First-principles data

Crystal & Symmetry & Functional & Remark & Alloy formation enthalpy from the F$\bar{4}$3m parent compounds ZnO and ZnS [meV per atom] \\
\hline
Zn$_4$SO$_3$ & P$\bar{4}$3m & LDA+U & doubtful: it includes the strain energy of another functional's geometry & 81.55 \\